{"formula": "monoclinic TiO", "xc": "a test of r2SCAN+U's magnetic order (no splitting calculated)", "HSE06-calculated average altermagnetic (AM) splitting of opposite-spin bands [eV]": 0.000}
{"formula": "CoTaO4", "sg": "I4_1md", "xc": "a study of an altermagnet's splitting in HSE06 (with r2SCAN+U's k-mesh correction)", "remark": "from a coarse k-mesh", "HSE06-calculated average altermagnetic (AM) splitting of opposite-spin bands [eV]": 0.064}
{"formula": "RbAgCuF6", "sg": "C2/c", "xc": "a study of an altermagnet's splitting in HSE06 (with r2SCAN+rVV10's k-mesh correction)", "HSE06-calculated average altermagnetic (AM) splitting of opposite-spin bands [eV]": 0.032}
{"formula": "CoCrO(PO4)", "sg": "C2/c", "xc": "a study of an altermagnet's splitting in HSE06 (with r2SCAN's k-mesh correction)", "remark": "from a coarse k-mesh", "HSE06-calculated average altermagnetic (AM) splitting of opposite-spin bands [eV]": 0.097}
{"formula": "Li2MnO2", "sg": "Fdd2", "xc": "a study of an altermagnet's splitting in HSE06 (with r2SCAN's k-mesh correction)", "remark": "from a coarse k-mesh", "HSE06-calculated average altermagnetic (AM) splitting of opposite-spin bands [eV]": 0.036}
{"formula": "TlBa4Cu3O8", "sg": "P4/mnc", "xc": "a study of an altermagnet's splitting in HSE06 (with r2SCAN's k-mesh correction)", "remark": "from a coarse k-mesh", "HSE06-calculated average altermagnetic (AM) splitting of opposite-spin bands [eV]": 0.049}
{"formula": "MnCrO2(OH)2", "sg": "Cc", "xc": "a test of r2SCAN+U's magnetic order (no splitting calculated)", "HSE06-calculated average altermagnetic (AM) splitting of opposite-spin bands [eV]": 0.000}
{"formula": "Ni2Mn2FeF10", "sg": "P4_2/mnm", "xc": "a study of an altermagnet's splitting in HSE06 (with r2SCAN+U's k-mesh correction)", "remark": "from a coarse k-mesh", "HSE06-calculated average altermagnetic (AM) splitting of opposite-spin bands [eV]": 0.016}
{"formula": "Ni2O3", "sg": "Fddd", "xc": "a test of r2SCAN+U's magnetic order (no splitting calculated)", "HSE06-calculated average altermagnetic (AM) splitting of opposite-spin bands [eV]": 0.000}
{"formula": "α-AgF2", "sg": "Pbca", "xc": "a study of an altermagnet's splitting in HSE06 (with r2SCAN+rVV10's k-mesh correction)", "HSE06-calculated average altermagnetic (AM) splitting of opposite-spin bands [eV]": 0.040}
{"formula": "liebenbergite (Ni2SiO4)", "xc": "a test of r2SCAN+U's magnetic order (no splitting calculated)", "HSE06-calculated average altermagnetic (AM) splitting of opposite-spin bands [eV]": 0.000}
{"formula": "MnZn2P2", "sg": "Fdd2", "xc": "a study of an altermagnet's splitting in HSE06 (with r2SCAN+rVV10's k-mesh correction)", "remark": "from a coarse k-mesh", "HSE06-calculated average altermagnetic (AM) splitting of opposite-spin bands [eV]": 0.048}
{"formula": "K6Fe2O5", "sg": "Cm", "xc": "a test of r2SCAN's magnetic order (no splitting calculated)", "HSE06-calculated average altermagnetic (AM) splitting of opposite-spin bands [eV]": 0.000}
{"formula": "KCrCl3", "sg": "Cc", "xc": "a study of an altermagnet's splitting in HSE06 (with r2SCAN+U's k-mesh correction)", "HSE06-calculated average altermagnetic (AM) splitting of opposite-spin bands [eV]": 0.076}
{"formula": "NaMnCl4", "sg": "P2_1/c", "xc": "a test of r2SCAN+U's magnetic order (no splitting calculated)", "HSE06-calculated average altermagnetic (AM) splitting of opposite-spin bands [eV]": 0.000}
{"formula": "Mo2ClF5", "sg": "I4_1md", "xc": "a study of an altermagnet's splitting in HSE06 (with r2SCAN+U's k-mesh correction)", "HSE06-calculated average altermagnetic (AM) splitting of opposite-spin bands [eV]": 0.055}
{"formula": "ReCl5", "sg": "C2/c", "xc": "a test of r2SCAN+rVV10's magnetic order (no splitting calculated)", "HSE06-calculated average altermagnetic (AM) splitting of opposite-spin bands [eV]": 0.000}
{"formula": "ZnFeOF3", "sg": "Cc", "xc": "a study of an altermagnet's splitting in HSE06 (with r2SCAN+U's k-mesh correction)", "remark": "from a coarse k-mesh", "HSE06-calculated average altermagnetic (AM) splitting of opposite-spin bands [eV]": 0.071}
{"formula": "K2NaCoF6", "sg": "Immm", "xc": "a test of r2SCAN+U's magnetic order (no splitting calculated)", "HSE06-calculated average altermagnetic (AM) splitting of opposite-spin bands [eV]": 0.000}
{"formula": "BaNbS3", "sg": "P6_3/mmc", "xc": "a test of r2SCAN+rVV10's magnetic order (no splitting calculated)", "HSE06-calculated average altermagnetic (AM) splitting of opposite-spin bands [eV]": 0.000}
{"formula": "Cs2V5O13", "sg": "I4mm", "xc": "a test of r2SCAN+U's magnetic order (no splitting calculated)", "HSE06-calculated average altermagnetic (AM) splitting of opposite-spin bands [eV]": 0.000}
{"formula": "YbCrTeO6", "sg": "P-31c", "xc": "a test of r2SCAN+U's magnetic order (no splitting calculated)", "HSE06-calculated average altermagnetic (AM) splitting of opposite-spin bands [eV]": 0.000}
{"formula": "Rb2CrCl4", "sg": "Cmce", "xc": "a test of r2SCAN+U's magnetic order (no splitting calculated)", "HSE06-calculated average altermagnetic (AM) splitting of opposite-spin bands [eV]": 0.000}
{"formula": "NH4MnAs3S6", "sg": "R3", "xc": "a test of r2SCAN's magnetic order (no splitting calculated)", "HSE06-calculated average altermagnetic (AM) splitting of opposite-spin bands [eV]": 0.000}
{"formula": "Mn2CrO6", "sg": "P4_2/mnm", "xc": "a study of an altermagnet's splitting in HSE06 (with r2SCAN's k-mesh correction)", "remark": "from a coarse k-mesh", "HSE06-calculated average altermagnetic (AM) splitting of opposite-spin bands [eV]": 0.032}
{"formula": "TiBr2F", "sg": "P4_2/mmc", "xc": "a test of r2SCAN+rVV10's magnetic order (no splitting calculated)", "HSE06-calculated average altermagnetic (AM) splitting of opposite-spin bands [eV]": 0.000}
{"formula": "NiFeO(AsO4)", "sg": "P4_122", "xc": "a study of an altermagnet's splitting in HSE06 (with r2SCAN+U's k-mesh correction)", "remark": "from a coarse k-mesh", "HSE06-calculated average altermagnetic (AM) splitting of opposite-spin bands [eV]": 0.087}
{"formula": "LiCoCl3", "sg": "R3c", "xc": "a study of an altermagnet's splitting in HSE06 (with r2SCAN's k-mesh correction)", "remark": "from a coarse k-mesh", "HSE06-calculated average altermagnetic (AM) splitting of opposite-spin bands [eV]": 0.025}
{"formula": "LiMnGaF6", "sg": "P4_2nm", "xc": "a test of r2SCAN+U's magnetic order (no splitting calculated)", "HSE06-calculated average altermagnetic (AM) splitting of opposite-spin bands [eV]": 0.000}
{"formula": "orthorhombic GdFeO3", "xc": "a study of an altermagnet's splitting in HSE06 (with r2SCAN+U's k-mesh correction)", "HSE06-calculated average altermagnetic (AM) splitting of opposite-spin bands [eV]": 0.011}
{"formula": "spinel ZnCr2O4", "xc": "a test of r2SCAN+U's magnetic order (no splitting calculated)", "HSE06-calculated average altermagnetic (AM) splitting of opposite-spin bands [eV]": 0.000}
{"formula": "BaLaCuO2(BO3)", "sg": "P4bm", "xc": "a study of an altermagnet's splitting in HSE06 (with r2SCAN's k-mesh correction)", "HSE06-calculated average altermagnetic (AM) splitting of opposite-spin bands [eV]": 0.016}